Simulation summary

crystal & symmetry & system & method & remark & result \\
\hline
gaseous Mg(CF3)2 & - & name: bis(trifluoromethyl)magnesium & PBE0-D3(BJ)//ωB97X-D3(BJ) & not checked against measurements & ionisation energy (vertical) 10.21 eV; IE_ad (rearranged cation structure) 9.24 eV; vertical EA 0.46 eV; EA (adiabatic) 1.43 eV; vertical detachment energy of the anion 2.18 eV \\
F_O in amorphous In-Ga oxide (In:Ga = 2:1) & - & at an O site with original Ga–O bonds of 1.92 and 1.93 Å and In–O bonds of 2.12 and 2.17 Å, EF at the CBM, referenced to ½F2 and ½O2 & r2SCAN meta-GGA & a learned potential made the glass; not checked against measurements; one site in one model & energy of formation for charge state +1 -0.91 eV; energy of formation for charge state -1 2.68 eV \\
low quartz (silica) & - & Os incorporated on the Si sublattice, M_tot = 2 μ_B at q = 0, M_tot = 3 μ_B at q = -1, metastable state at q = 0 & r2SCAN meta-GGA & - & mass-weighted atomic displacement between the relaxed 0 and -1 charge states 3.49 amu^½ Å; maximum atomic displacement between charge states 0 and -1 0.35 Å \\
clean Ir(111) single-crystal surface & - & ordered monolayer of the thiol C12H26S (R-SH → RS* + ½ H2, R = dodecyl), 3.93 molecules/nm², 1 per cell & rev-vdW-DF2 & this kind of calculation missed its lab check & coating thickness t (highest atom of the surface before coating to highest atom of the monolayer, H ignored) 12.7 Å \\
a free-standing (001) film of 6 cation layers cut from polar orthorhombic (Pca21) Hf0.5Zr0.5O2 & - & polar axis c, Hf and Zr in alternate planes, bare, faces named by its polarization as cut & HSE06 on r²SCAN+rVV10 geometries & not checked against measurements; the film left that phase as it relaxed, and what it became depends on the search & surface excess energy per unit area relative to the parent crystal, averaged over both sides 1.415 J/m2; energy measured from that of the bulk P21/c monoclinic structure 456.4 meV per cation; difference in vacuum energy level, positively poled face minus negatively poled face -0.05 eV \\
Sn(C2H3N3)(OH)(H2O)2⁺ (aq) & - & seesaw, singlet, ligand bound by 1 ring N, protonated at ring N; ligand, in any protonation state: 1,2,4-triazole & B3LYP-D4/C-PCM with 12 explicit outer waters & - & average distance between Sn and the coordinating ring N of the ligand 2.304 Å; average Sn–O(hydroxide) bond length 2.093 Å; average tin–water bond length 2.538 Å; H-bond count with outer waters (solute as donor) 6; number of hydrogen bonds accepted from outer-sphere water molecules 4 \\
Si3Ge (P-4m2) with Sn on 3.12% of the Ge sites (3.8×10²⁰ cm⁻³) & - & ordered alloy, periodic array of neutral dopants, at the undoped r2SCAN lattice, no spin-orbit coupling & TASK on r²SCAN geometries & not checked against measurements & ΔE_VBM (doped minus undoped, host cores aligned) 0.017 eV; band-unfolding weight of the VBM state 99 %; percentage contribution of tin to the valence band maximum (VBM) 2.1 %; EC(doped) − EC(undoped) with the host cores aligned -0.006 eV; unfolded spectral weight of the conduction band minimum 100 %; Sn character of the CBM 1.4 % \\
β-Si3N4(0001), surface coverage 6.0 NH2 nm⁻² and 6.0 NH nm⁻² & - & reaction N-H* + N-SiCl3* → (N)2SiCl2* + HCl (later ligand exchange; following N-H* + SiCl4 → N-SiCl3* + HCl; the grafted Si is bonded to one NH of the surface), in-plane supercell area 1.50 nm² & r²SCAN+rVV10 & - & d_Si-N (new bond, final state) 1.71 Å \\
peroxide O-O bond arising from self-trapping of holes (net charge +2) in amorphous In-Ga-Zn-O with [In]:[Ga]:[Zn] = 2:1:1 & - & averaged over sites at the valence band maximum, Fermi level at the CBM, relative to the defect-free film & r2SCAN meta-GGA & a learned potential made the glass; not checked against measurements, and a related check on crystals missed & energy of formation for charge state +2 2.45 eV \\
wurtzite BeO & P63mc & Zn on Be's site, charge -2, no free-carrier scattering, 1e20 defects/cm³ & HSE06 (partly with r²SCAN force constants) + T-matrix and Boltzmann transport & the same calculation in r2SCAN missed its lab check on dopants that give free carriers; the defect's scattering is probably a little low & phonon thermal conductivity normal to the c-axis at room temperature 110 W m⁻¹ K⁻¹; c-axis lattice thermal conductivity κL at room temperature 113 W m⁻¹ K⁻¹ \\
uncovered (110) face of molybdenum & - & C atom (bonded to O and Ru, and to 3 Mo of the surface; one of 3 alike) of intact adsorbed tricarbonyl(2,3-dimethylbutadiene)ruthenium, coverage = 0.89/nm2 & RPBE ΔSCF on r²SCAN+rVV10 geometries & not checked against measurements; at best metastable, as a reacted form is lower & shift in carbon 1s binding energy, after adding the work function of the surface without adsorbates, from that of carbon bonded to oxygen and ruthenium in Ru(dmbd)(CO)3 vapor -3.48 eV \\
gas-phase dissociative ionization e⁻ + Ru(allyl)Cl(CO)3 → Ru(allyl)Cl(CO)2⁺ + CO + 2 e⁻ & - & - & ωB97M-V//ωB97X-D3(BJ) & not checked against measurements & thermochemical threshold at 0 K 9.63 eV \\
Si(100) 2×1 with both atoms of every dimer bearing one F & - & etch step (*Si)2(*SiF)Si• + CH3F(g) → (*Si)2(*SiF)SiF + CH3(g) (the dangling bond taking F from CH3F), 1.18 nm² slab cell & r²SCAN+rVV10 & - & bond distance of the new Si–F bond in the final state 1.60 Å \\
titanium nitride & Fm-3m & unsupported (100) film with a thickness of 1.06 nm, made, 5 monolayers, 300 K, transport along [001] & PBEsol on rescaled r²SCAN geometries & not checked against measurements & G_ball/W 16.1 G₀/nm; G_ballistic/A 1.19 ×10¹⁵ S/m²; bulk-normalized ballistic conductance per area 1.05; CRTA conductivity divided by the bulk value at identical τ 0.947 \\
2×1-reconstructed Ge(100) with both atoms of each dimer terminated by one H apiece & - & GeH4 adsorbed, in-plane cell area 1.28 nm², pressure of the gas 10 Pa & transition-state theory on HSE06-D3(BJ)//r²SCAN+rVV10 & not checked against measurements & common logarithm of the fraction of sites occupied by the intact molecule at equilibrium at 250 °C, disregarding reactions -7.6 \\
the gas-phase dissociative ionization e⁻ + C2F5I → CF2ICF2⁺ + F + 2 e⁻ & - & parent molecule: pentafluoroiodoethane & CCSD(T)//ωB97X-D3(BJ) & - & thermochemical threshold at 0 K 13.80 eV \\